Simulation summary

- gas-phase reaction VOCl3 → VOCl2 + Cl: a collision-limit estimate on ωB97M(2)//PBE0-D3(BJ) (remark: not checked against measurements) log10 of an upper bound on the high-pressure rate constant in s⁻¹ (200 °C) -20.9, log10 of an upper bound on the high-pressure rate constant in s⁻¹ (300 °C) -14.2, log10 of an upper bound on the high-pressure rate constant in s⁻¹ (400 °C) -9.6
- gas-phase reaction CHF3 → CHF2 + F: a collision-limit estimate on CCSD(T)//PBE0-D3(BJ) (remark: not checked against measurements) log10 of an upper bound on the high-pressure rate constant in s⁻¹ (200 °C) -40.1, log10 of an upper bound on the high-pressure rate constant in s⁻¹ (300 °C) -29.9, log10 of an upper bound on the high-pressure rate constant in s⁻¹ (400 °C) -22.8
- gas-phase reaction Zr(OH) → Zr + OH: a collision-limit estimate on PBE0-D3(BJ) (remark: not checked against measurements; spin-orbit coupling is treated only roughly; a ground state's spin is unsure) log10 of an upper bound on the high-pressure rate constant in s⁻¹ (200 °C) -39.5, log10 of an upper bound on the high-pressure rate constant in s⁻¹ (300 °C) -29.8, log10 of an upper bound on the high-pressure rate constant in s⁻¹ (400 °C) -23.1
- the gas-phase reaction Co(tBu-dad)2 → Co(tBu-dad) + tBu-dad, tBu-dad: 1,4-di-tert-butyl-1,4-diazabutadiene: a collision-limit estimate on r²SCAN-D4//PBE0-D3(BJ) (remark: not checked against measurements; a ground state's spin is unsure) log10 of an upper bound on the high-pressure rate constant in s⁻¹ (200 °C) -17.5, log10 of an upper bound on the high-pressure rate constant in s⁻¹ (300 °C) -10.7, log10 of an upper bound on the high-pressure rate constant in s⁻¹ (400 °C) -6.0
- gas-phase reaction Al(SMe)3 → Al(SMe)2 + SMe: a collision-limit estimate on ωB97M(2)//PBE0-D3(BJ) (remark: not checked against measurements) log10 of an upper bound on the high-pressure rate constant in s⁻¹ (200 °C) -21.4, log10 of an upper bound on the high-pressure rate constant in s⁻¹ (300 °C) -14.2, log10 of an upper bound on the high-pressure rate constant in s⁻¹ (400 °C) -9.1
- gas-phase reaction [La(NEtMe)3]2 → 2 La(NEtMe)3: a collision-limit estimate on ωB97M-V//PBE0-D3(BJ) (remark: not checked against measurements) log10 of an upper bound on the high-pressure rate constant in s⁻¹ (200 °C) -3.1, log10 of an upper bound on the high-pressure rate constant in s⁻¹ (300 °C) 1.0, log10 of an upper bound on the high-pressure rate constant in s⁻¹ (400 °C) 3.9
- gas-phase reaction La(hfac)3 → La(hfac)2 + hfac, hfac: hexafluoroacetylacetonato: a collision-limit estimate on PBE0-D3(BJ) (remark: not checked against measurements) log10 of an upper bound on the high-pressure rate constant in s⁻¹ (200 °C) -27.5, log10 of an upper bound on the high-pressure rate constant in s⁻¹ (300 °C) -19.0, log10 of an upper bound on the high-pressure rate constant in s⁻¹ (400 °C) -12.9
- gas-phase reaction Ta(CF3)Cl4 → TaCl4 + CF3: a collision-limit estimate on CCSD(T)//PBE0-D3(BJ) (remark: not checked against measurements) log10 of an upper bound on the high-pressure rate constant in s⁻¹ (200 °C) -3.3, log10 of an upper bound on the high-pressure rate constant in s⁻¹ (300 °C) 0.6, log10 of an upper bound on the high-pressure rate constant in s⁻¹ (400 °C) 3.3
- gas-phase reaction TaCpCl4 → TaCpCl3 + Cl: a collision-limit estimate on ωB97M(2)//PBE0-D3(BJ) (remark: not checked against measurements) log10 of an upper bound on the high-pressure rate constant in s⁻¹ (200 °C) -17.6, log10 of an upper bound on the high-pressure rate constant in s⁻¹ (300 °C) -11.4, log10 of an upper bound on the high-pressure rate constant in s⁻¹ (400 °C) -7.0
- gas-phase reaction SiCl(OMe)3 → Si(OMe)3 + Cl: a collision-limit estimate on ωB97M(2)//PBE0-D3(BJ) (remark: not checked against measurements) log10 of an upper bound on the high-pressure rate constant in s⁻¹ (200 °C) -38.2, log10 of an upper bound on the high-pressure rate constant in s⁻¹ (300 °C) -28.5, log10 of an upper bound on the high-pressure rate constant in s⁻¹ (400 °C) -21.7
- gas-phase reaction Ta(NtBu)Cl3 → Ta(NtBu)Cl2 + Cl: a collision-limit estimate on r²SCAN-D4//PBE0-D3(BJ) (remark: not checked against measurements) log10 of an upper bound on the high-pressure rate constant in s⁻¹ (200 °C) -34.7, log10 of an upper bound on the high-pressure rate constant in s⁻¹ (300 °C) -25.5, log10 of an upper bound on the high-pressure rate constant in s⁻¹ (400 °C) -19.0
- gas-phase reaction InH3(NMe3) → InH3 + NMe3: a collision-limit estimate on ωB97M-V//PBE0-D3(BJ) (remark: not checked against measurements) log10 of an upper bound on the high-pressure rate constant in s⁻¹ (200 °C) 7.2, log10 of an upper bound on the high-pressure rate constant in s⁻¹ (300 °C) 8.9, log10 of an upper bound on the high-pressure rate constant in s⁻¹ (400 °C) 10.1
- gas-phase reaction AuCl(PH3) → AuCl + PH3: a collision-limit estimate on r²SCAN-D4//PBE0-D3(BJ) (remark: not checked against measurements) log10 of an upper bound on the high-pressure rate constant in s⁻¹ (200 °C) -10.1, log10 of an upper bound on the high-pressure rate constant in s⁻¹ (300 °C) -5.3, log10 of an upper bound on the high-pressure rate constant in s⁻¹ (400 °C) -1.9
- gas-phase reaction As(OH) → As + OH: a collision-limit estimate on ωB97M-V//PBE0-D3(BJ) (remark: not checked against measurements) log10 of an upper bound on the high-pressure rate constant in s⁻¹ (200 °C) -19.5, log10 of an upper bound on the high-pressure rate constant in s⁻¹ (300 °C) -13.4, log10 of an upper bound on the high-pressure rate constant in s⁻¹ (400 °C) -9.2
- the gas-phase reaction [V(SMe)4]2 → 2 V(SMe)4: a collision-limit estimate on ωB97M(2)//PBE0-D3(BJ) (remark: not checked against measurements; a ground state's spin is unsure) log10 of an upper bound on the high-pressure rate constant in s⁻¹ (200 °C) 5.3, log10 of an upper bound on the high-pressure rate constant in s⁻¹ (300 °C) 7.8, log10 of an upper bound on the high-pressure rate constant in s⁻¹ (400 °C) 9.4
- gas-phase reaction MgCl(NHtBu) → MgCl + NHtBu: a collision-limit estimate on ωB97M(2)//PBE0-D3(BJ) (remark: not checked against measurements) log10 of an upper bound on the high-pressure rate constant in s⁻¹ (200 °C) -16.3, log10 of an upper bound on the high-pressure rate constant in s⁻¹ (300 °C) -10.2, log10 of an upper bound on the high-pressure rate constant in s⁻¹ (400 °C) -5.9